Simulation summary

| compound | symmetry | system | theory | remark | result |
|---|---|---|---|---|---|
| Cu₃Sn | P6₃/mmc, hexagonal | hafnium on the copper site, 1 of 18 replaced | PBEsol | - | density of states within about 0.4 eV of the Fermi energy 0.293 states/eV per atom |
| TiPo | P63/mmc | (10-10) surface, 12.9 Å film | LDA (VWN) | doubtful: it includes the strain energy of another functional's geometry | specific surface energy 0.6 J/m^2 |
| K₃TaSeTe₃ | R3m, rhombohedral | neutral tellurium on the tantalum site, 32-atom supercell, referenced to the pure elements | r2SCAN | - | E_f 2.6 eV |
| ordered InP₀.₂₅As₀.₅Sb₀.₂₅ | P4̄m2, tetragonal | carbon on the phosphorus site, 1 of 4 replaced | HSE06 | - | calculated largest energy gap near the Fermi level 0.228 eV; calculated energy gap between occupied and unoccupied states 0.000 eV |
| Li₃H₃N₂ | Pm, monoclinic | - | r2SCAN | - | calculated largest energy gap near the Fermi level 2.493 eV; calculated energy gap between occupied and unoccupied states 2.493 eV |
| SrCo2Ga3 | Cmcm | Ni substituting for Co, 1 in 8 | WC | doubtful: it includes the strain energy of another functional's geometry | substitution energy E_sub -0.4 eV |
| CaAuAl | P31m, trigonal | neutral gold on the calcium site, 27-atom simulation cell | HSE06 | - | density of states within about 0.4 eV of the Fermi energy 0.381 states/eV per atom |
| Ba₂SrIn | P1, triclinic | calcium on the barium site (11-fold site), 1 of 16 replaced | r2SCAN | doubtful: this method may have relaxed the cell to another structure than the given one | density of states within about 0.4 eV of the Fermi energy 1.061 states/eV per atom |
| CaWO₄ | C2/c, monoclinic | vanadium on the tungsten site, 1 of 4 replaced | optPBE-vdW | - | M_tot per cell 0.999 μ_B; max. atomic spin moment ms 0.165 μ_B |
| NiCu | C2/m | (001) surface, 15.4 Å film | LDA | - | net magnetic moment μ 0.1 μB/atom |
| fcc Rh | - | substitutional aluminum dopant, 1 of 27 replaced | HSE06 | - | density of states within about 0.4 eV of the Fermi energy 0.879 states/eV per atom |
| Zr₃CAs(110) slab | Cmcm, orthorhombic | t_film = 10.0 Å | r2SCAN | - | electron work function 3.4 eV |